First-principles data

Q: What does r²SCAN give for Ag3Al5 (space group C2/m)?
A: The n(Ag 4d) per atom summed over filled states is 9.7, the occupied Ag 4d band center relative to the Fermi level is -5.88 eV, the n(Al 3p) per atom summed over filled states is 2.3 and the occupied Al 3p band center relative to the Fermi level is -4.29 eV.